LDA (SIESTA, unrelaxed, basis: double-ζ polarised) run on Σ3(112) GB of Mo with O_i at site 1 and S_Mo at the loose site (3× cell) finished: GB resistance-area product (RA) = 0.9142 fΩ m²
LDA (CP2K, unrelaxed, minimal basis) run on Ru (11-23) grain boundary (structure 2) finished: GB resistance-area product (RA) = 0.4598 fΩ m²
r2SCAN (CP2K, on a learned potential's structure) run on Mo Σ3(111) grain boundary with S substituted at the tight site finished: GB resistance-area product (RA) = 1.271 fΩ m²
r2SCAN (our DFT code, on a learned potential's structure, transmission mesh ang: 130) run on Σ5 (100) twist boundary in copper with the atom at the spacious site removed finished: GB resistance-area product (RA) = 0.1847 fΩ m²
LDA (CP2K, unrelaxed, minimal basis) run on Σ9(114) grain boundary in Mo with O at interstitial site 1 and C at interstitial site 3 finished: GB resistance-area product (RA) = 0.6582 fΩ m²
r2SCAN (CP2K, on a learned potential's structure) run on Σ3(111) grain boundary of copper with solute O in interstice 1 finished: GB resistance-area product (RA) = 0.7865 fΩ m²
r2SCAN (CP2K, on a learned potential's structure) run on a (10-13) grain boundary in Ru with S in hole 1 and S for its roomy atom finished: GB resistance-area product (RA) = 0.6785 fΩ m²
LDA (SIESTA, on a learned potential's structure, single-ζ) run on Σ5(310) Cu GB with S_Cu at the compressed site finished: GB resistance-area product (RA) = 0.792 fΩ m²
r2SCAN (our DFT code, on a learned potential's structure) run on (10-11) grain boundary in Ru with interstitial O at site 3 finished: GB resistance-area product (RA) = 0.5993 fΩ m²
LDA (CP2K, on a learned potential's structure) run on Σ3(112) GB of Mo with C_i at site 1 and S_i at site 2 (2× cell) finished: GB resistance-area product (RA) = 1.246 fΩ m²